Simulation summary

When Sn on Bi's site in Aurivillius-phase SrBi2Ta2O9 (space group Cmc21) is calculated with r2SCAN with HSE06 band edges (remark: this method missed its lab check on levels), the ZPL energy for hole capture by the -1 charge state is 2.22 eV, the reorganisation energy λ for hole capture by a centre of charge -1 is 1.17 eV, the average phonon energy ⟨ħω⟩ for hole trapping at a defect of charge -1 is 43 meV, the lower bound on the electron–phonon coupling strength (Huang–Rhys S) for hole capture at defect charge -1 is 27.5, the ΔE_b (classical, nonradiative hole capture, q = -1) is 0.23 eV and the emission FWHM at 300 K for hole capture in charge state -1 is 0.64 eV. We ran r2SCAN+rVV10 with HSE06 band edges on Sn replacing Te (Sn_Te) in 2H-MoTe₂ and found that its ZPL energy for hole capture by the -1 charge state is 0.64 eV, its reorganisation energy λ for hole capture by a centre of charge -1 is 0.18 eV, its average phonon energy ⟨ħω⟩ for hole trapping at a defect of charge -1 is 11 meV, its lower bound on the electron–phonon coupling strength (Huang–Rhys S) for hole capture at defect charge -1 is 17.5, its ΔE_b (classical, nonradiative hole capture, q = -1) is 0.29 eV and its emission FWHM at 300 K for hole capture in charge state -1 is 0.23 eV. We ran r2SCAN with HSE06 band edges on Ce on Al's site in alpha-Al2O3 (space group R-3c) (remark: not checked against measurements) and found that its ZPL energy for hole capture by the 0 charge state is 4.24 eV, its reorganisation energy λ for hole capture by a centre of charge 0 is 0.99 eV, its average phonon energy ⟨ħω⟩ for hole trapping at a defect of charge 0 is 89 meV, its lower bound on the electron–phonon coupling strength (Huang–Rhys S) for hole capture at defect charge 0 is 11.2, its ΔE_b (classical, nonradiative hole capture, q = 0) is 2.64 eV and its emission FWHM at 300 K for hole capture in charge state 0 is 0.72 eV. When Pt on Y's site in cubic Y2O3 (space group Ia-3) (on the 24d site with 6 O neighbours at a mean 2.28 Å) is calculated with HSE06 hybrid DFT (remark: a charge may not be stable), the no-phonon line energy for electron trapping by the defect in charge state 0 is 3.12 eV, the relaxation energy for electron capture in charge state 0 is 1.51 eV, the mean phonon energy E_ph for capture of an electron by the 0 charge state is 47 meV, the classical activation energy for non-radiative electron capture by a centre of charge 0 is 0.43 eV, the PL peak position for radiative electron capture by the 0 charge state is 1.61 eV and the emission FWHM at 300 K for electron capture in charge state 0 is 0.74 eV. When Ru on As's site in alpha-As2Te3 (space group C2/m) (on the 4i site with 6 Te neighbours at a mean 2.87 Å) is calculated with DD-RSH-CAM (remark: this method missed its lab check on levels), the no-phonon line energy for electron trapping by the defect in charge state 0 is 0.37 eV, the relaxation energy for electron capture in charge state 0 is 0.07 eV, the PL peak position for radiative electron capture by the 0 charge state is 0.30 eV and the emission FWHM at 300 K for electron capture in charge state 0 is 0.14 eV. We ran r2SCAN with HSE06 band edges + a polaron self-interaction correction on Er replacing Si (Er_Si) in sinoite (Si₂ON₂) (remark: this method missed its lab check on levels) and found that its no-phonon line energy for electron trapping by the defect in charge state 0 is 5.09 eV, its relaxation energy for electron capture in charge state 0 is 1.30 eV, its mean phonon energy E_ph for capture of an electron by the 0 charge state is 75 meV, its classical activation energy for non-radiative electron capture by a centre of charge 0 is 2.77 eV and its emission FWHM at 300 K for electron capture in charge state 0 is 0.78 eV. When As on W's site in 2H-WS2 (space group P63/mmc) is calculated with HSE06 hybrid DFT (remark: this method missed its lab check on levels), the no-phonon line energy for electron trapping by the defect in charge state 0 is 1.25 eV, the relaxation energy for electron capture in charge state 0 is 0.03 eV, the PL peak position for radiative electron capture by the 0 charge state is 1.22 eV and the emission FWHM at 300 K for electron capture in charge state 0 is 0.09 eV. We ran HSE06 hybrid DFT on Mo on Nb's site in B-Nb2O5 (space group C2/c) and found that its ZPL energy for hole capture by the 0 charge state is 2.93 eV, its reorganisation energy λ for hole capture by a centre of charge 0 is 1.10 eV, its average phonon energy ⟨ħω⟩ for hole trapping at a defect of charge 0 is 83 meV, its lower bound on the electron–phonon coupling strength (Huang–Rhys S) for hole capture at defect charge 0 is 13.2, its ΔE_b (classical, nonradiative hole capture, q = 0) is 0.77 eV and its emission maximum assuming radiative hole capture by a center of charge 0 is 1.84 eV. When Ni at an interstitial site (Niᵢ) in h-BN is calculated with DD-RSH-CAM (remark: a lower state may be missing; this method missed its lab check on levels), the no-phonon line energy for electron trapping by the defect in charge state +2 is 4.46 eV, the relaxation energy for electron capture in charge state +2 is 0.60 eV, the mean phonon energy E_ph for capture of an electron by the +2 charge state is 117 meV, the lower bound on the Huang–Rhys factor S for electron capture in charge state +2 is 5.1, the classical activation energy for non-radiative electron capture by a centre of charge +2 is 6.26 eV and the PL peak position for radiative electron capture by the +2 charge state is 3.86 eV. When interstitial Au in 2H-WSe2 (space group P63/mmc) is calculated with HSE06 hybrid DFT (remark: a lower state may be missing; a charge may not be stable; this method missed its lab check on levels), the ZPL energy for hole capture by the 0 charge state is 1.21 eV, the reorganisation energy λ for hole capture by a centre of charge 0 is 0.20 eV, the emission maximum assuming radiative hole capture by a center of charge 0 is 1.01 eV and the emission FWHM at 300 K for hole capture in charge state 0 is 0.24 eV. When La replacing Pb (La_Pb) in ordered PbZr₀.₅Ti₀.₅O₃ (space group R3m) (at the 3a Wyckoff position with 9 O nearest neighbours, average distance 2.77 Å) is calculated with DD-RSH-CAM (remark: a lower state may be missing; this method missed its lab check on levels), the ZPL energy for hole capture by the 0 charge state is 3.28 eV, the reorganisation energy λ for hole capture by a centre of charge 0 is 0.83 eV, the average phonon energy ⟨ħω⟩ for hole trapping at a defect of charge 0 is 80 meV, the lower bound on the electron–phonon coupling strength (Huang–Rhys S) for hole capture at defect charge 0 is 10.4, the ΔE_b (classical, nonradiative hole capture, q = 0) is 1.80 eV and the emission maximum assuming radiative hole capture by a center of charge 0 is 2.45 eV. We ran HSE06 hybrid DFT on Fe replacing Si (Fe_Si) in low quartz (SiO₂) (remark: this method missed its lab check on levels) and found that its no-phonon line energy for electron trapping by the defect in charge state 0 is 5.52 eV, its relaxation energy for electron capture in charge state 0 is 1.39 eV, its mean phonon energy E_ph for capture of an electron by the 0 charge state is 111 meV, its lower bound on the Huang–Rhys factor S for electron capture in charge state 0 is 12.5, its classical activation energy for non-radiative electron capture by a centre of charge 0 is 3.08 eV and its PL peak position for radiative electron capture by the 0 charge state is 4.13 eV. When P at an interstitial site (Pᵢ) in α-Si₃N₄ is calculated with r2SCAN with HSE06 band edges (remark: a lower state may be missing), the ZPL energy for hole capture by the -1 charge state is 3.52 eV, the reorganisation energy λ for hole capture by a centre of charge -1 is 1.15 eV, the average phonon energy ⟨ħω⟩ for hole trapping at a defect of charge -1 is 64 meV, the lower bound on the electron–phonon coupling strength (Huang–Rhys S) for hole capture at defect charge -1 is 18.0, the ΔE_b (classical, nonradiative hole capture, q = -1) is 1.22 eV and the emission FWHM at 300 K for hole capture in charge state -1 is 0.70 eV. We ran r2SCAN with HSE06 band edges on a substitutional Se dopant (Se_C) in diamond (C) (remark: an unsure finite-size correction) and found that its ZPL energy for hole capture by the +1 charge state is 2.85 eV, its reorganisation energy λ for hole capture by a centre of charge +1 is 0.65 eV, its average phonon energy ⟨ħω⟩ for hole trapping at a defect of charge +1 is 93 meV, its lower bound on the electron–phonon coupling strength (Huang–Rhys S) for hole capture at defect charge +1 is 6.9, its ΔE_b (classical, nonradiative hole capture, q = +1) is 1.89 eV and its emission FWHM at 300 K for hole capture in charge state +1 is 0.59 eV. We ran HSE06 hybrid DFT on W on B's site in zinc-blende BP (space group F-43m) and found that its no-phonon line energy for electron trapping by the defect in charge state +1 is 1.15 eV, its relaxation energy for electron capture in charge state +1 is 0.08 eV, its PL peak position for radiative electron capture by the +1 charge state is 1.07 eV and its emission FWHM at 300 K for electron capture in charge state +1 is 0.15 eV. When Hf on C's site in 3C-SiC (space group F-43m) is calculated with r2SCAN with HSE06 band edges (remark: a charge may not be stable), the ZPL energy for hole capture by the +1 charge state is 1.65 eV, the reorganisation energy λ for hole capture by a centre of charge +1 is 0.44 eV, the average phonon energy ⟨ħω⟩ for hole trapping at a defect of charge +1 is 50 meV, the lower bound on the electron–phonon coupling strength (Huang–Rhys S) for hole capture at defect charge +1 is 8.8, the ΔE_b (classical, nonradiative hole capture, q = +1) is 0.83 eV and the emission FWHM at 300 K for hole capture in charge state +1 is 0.40 eV.